DFT results

We ran DFT-PBEsol on CdMgTe2 (P4/mmm) and found that its N(E) within ~0.2 eV of E<sub>F</sub> is 0.265 states/eV per atom and its ⟨v<sub>F</sub>⟩ is 4.290 10⁵ m/s. We ran DFT (LDA) on AgAu2Sn (F-43m) (on the lattice of AgCu2Sn) and found that its N(E) within ~0.2 eV of E<sub>F</sub> is 0.207 states/eV per atom and its ⟨v<sub>F</sub>⟩ is 11.58 10⁵ m/s. When an isolated sheet of cobalt dioxide is calculated with DFT-PBEsol, the N(E) within ~0.2 eV of E<sub>F</sub> is 0.710 states/eV per atom, the spin polarisation near the Fermi level is -79.81 % and the max. atomic spin moment m<sub>s</sub> is 0.763 Bohr magnetons. We ran r²SCAN+SOC on NiAs-type nickel bismuthide (ε = +2% along [0001], all other strain components zero) and found that its N(E) within ~0.2 eV of E<sub>F</sub> is 0.668 states/eV per atom, its ⟨v<sub>F</sub>⟩ is 5.253 10⁵ m/s, its strain energy is 3.119 meV/atom and its σ (uniaxial, tension positive) is 2.538 GPa. When TaRuCoIn (P4mm) is calculated with DFT-PBE, the N(E) within ~0.2 eV of E<sub>F</sub> is 0.724 states/eV per atom, the ⟨v<sub>F</sub>⟩ is 1.958 10⁵ m/s, the spin polarisation near the Fermi level is 5.89 %, the free-carrier plasma energy averaged over all directions is 2.769 eV, the basal-plane Drude plasma energy ħω_p is 3.055 eV and the directionally averaged resistivity–mean free path product is 18.38 10⁻¹⁶ Ω m². We ran DFT-PBEsol on Zr<sub>3</sub>MoC<sub>4</sub> (C2/m) (ε = +4.5% along [001], all other strain components zero) and found that its N(E) within ~0.2 eV of E<sub>F</sub> is 0.372 states/eV per atom, its strain energy is 34.13 meV/atom and its σ (uniaxial, tension positive) is 19.56 GPa. When ZrTiSi2 (Pmmm) (at 8 GPa) is calculated with LDA (VWN), the N(E) within ~0.2 eV of E<sub>F</sub> is 0.496 states/eV per atom and the ⟨v<sub>F</sub>⟩ is 4.978 10⁵ m/s. We ran DFT-PBEsol on Fe<sub>2</sub>PtPd (Pmmm) and found that its N(E) within ~0.2 eV of E<sub>F</sub> is 0.685 states/eV per atom, its spin polarisation near the Fermi level is -48.69 % and its max. atomic spin moment m<sub>s</sub> is 2.991 Bohr magnetons. When SrTaNb2O6 (Amm2) (+0.8% uniaxial strain along [001]) is calculated with DFT (LDA), the N(E) within ~0.2 eV of E<sub>F</sub> is 0.311 states/eV per atom, the strain energy is 0.616 meV/atom and the σ (uniaxial, tension positive) is 2.290 GPa. When an isolated sheet of Zr<sub>2</sub>WTiSe<sub>8</sub> is calculated with DFT (r2SCAN) (remark: doubtful), the N(E) within ~0.2 eV of E<sub>F</sub> is 0.465 states/eV per atom. We ran DFT (LDA) on CrVS<sub>4</sub> (P-6m2) ((0001) in-plane biaxial strain of +1.5%, no out-of-plane cell relaxation) and found that its N(E) within ~0.2 eV of E<sub>F</sub> is 0.498 states/eV per atom and its max. atomic spin moment m<sub>s</sub> is 0.000 Bohr magnetons. We ran SCAN on Mg<sub>2</sub>YCAs (P4mm) (in the unit cell of Mg<sub>2</sub>YCP) and found that its N(E) within ~0.2 eV of E<sub>F</sub> is 0.047 states/eV per atom. We ran DFT (r2SCAN) on ordered Hf<sub>0.25</sub>Ti<sub>0.75</sub>Si (Pm) (under uniaxial strain of +2.4% in the [001] direction) and found that its N(E) within ~0.2 eV of E<sub>F</sub> is 0.271 states/eV per atom. We ran DFT (LDA) on Ta<sub>3</sub>Zr<sub>2</sub>NbN<sub>3</sub> (Cm) and found that its N(E) within ~0.2 eV of E<sub>F</sub> is 0.331 states/eV per atom. We ran DFT (r2SCAN) on Ag<sub>2</sub>NiSn (Pmmn) and found that its N(E) within ~0.2 eV of E<sub>F</sub> is 0.397 states/eV per atom. When Ti<sub>2</sub>NbN<sub>3</sub> (I4/mmm) ((001) in-plane biaxial strain of +2.4%, no out-of-plane cell relaxation) is calculated with DFT-PBEsol, the N(E) within ~0.2 eV of E<sub>F</sub> is 0.453 states/eV per atom, the strain energy is 25.40 meV/atom and the mean in-plane stress (negative in compression) is 16.41 GPa. When AgCu<sub>2</sub>Ni (F-43m) (in the unit cell of AgCu<sub>2</sub>Al) is calculated with LDA (VWN), the N(E) within ~0.2 eV of E<sub>F</sub> is 0.496 states/eV per atom, the ⟨v<sub>F</sub>⟩ is 5.355 10⁵ m/s and the max. atomic spin moment m<sub>s</sub> is 0.000 Bohr magnetons. When PdCuAuSn (Pmm2) (-2.4% biaxial strain in the (100) plane) is calculated with r²SCAN+rVV10, the N(E) within ~0.2 eV of E<sub>F</sub> is 0.330 states/eV per atom. We ran DFT-PBEsol on CuPt-ordered In2AsSb (R3m) (-1% biaxial strain in the (10-10) plane) (remark: doubtful) and found that its N(E) within ~0.2 eV of E<sub>F</sub> is 0.034 states/eV per atom. When AgIn (P4/mmm) (+1% biaxial strain in the (100) plane, other dimensions held) is calculated with DFT-PBEsol, the N(E) within ~0.2 eV of E<sub>F</sub> is 0.335 states/eV per atom, the ⟨v<sub>F</sub>⟩ is 11.84 10⁵ m/s, the strain energy is 1.959 meV/atom and the mean in-plane stress (negative in compression) is 1.487 GPa. We ran r²SCAN+rVV10 on AuIn<sub>4</sub> (C2/m) (under uniaxial strain of -1.6% in the [010] direction) and found that its N(E) within ~0.2 eV of E<sub>F</sub> is 0.375 states/eV per atom. We ran RPBE on VMoC<sub>2</sub> (R-3m) and found that its N(E) within ~0.2 eV of E<sub>F</sub> is 0.553 states/eV per atom and its ⟨v<sub>F</sub>⟩ is 5.189 10⁵ m/s. We ran DFT-PBEsol on Pd<sub>2</sub>Ni<sub>2</sub>SiGe<sub>3</sub> (Pm) (biaxially strained by +2.4% in the (001) plane) and found that its N(E) within ~0.2 eV of E<sub>F</sub> is 0.280 states/eV per atom, its strain energy is 9.085 meV/atom and its mean in-plane stress (negative in compression) is 3.912 GPa. When TaHfMoC<sub>3</sub> (P3m1) is calculated with DFT (r2SCAN), the N(E) within ~0.2 eV of E<sub>F</sub> is 0.389 states/eV per atom.